## 3C-silicon carbide (F-43m, cubic), Ni_{C}, q = +2, Ni displaced from the lattice site on relaxation, similar to a vacancy–interstitial complex
r2SCAN results
off-center displacement of Ni: 1.36 Å

## zinc-blende GaAs (F-43m), Ni on Ga's site, charge -1, 2 unpaired electrons
r2SCAN results
off-center displacement of Ni: 0.09 Å

## wurtzite aluminum nitride (P63mc, hexagonal), Ni_{Al}, uncharged, 3 unpaired e⁻
r2SCAN results
off-center displacement of Ni: 0.00 Å

## carbon (C) (Fd-3m, cubic), Ni_{C}, -1 charge state with 3 unpaired e⁻
r2SCAN results
off-center displacement of Ni: 0.00 Å